TaW2Mo (Fm-3m) / DFT-HSE06 / mean density of states in a window of roughly ±0.4 eV centred on E_F 0.355 states/eV per atom
IrBiS (100) (Pca2_1), 6.1-Å-thick slab / DFT-PBEsol / valence band maximum below the vacuum level 4.46 eV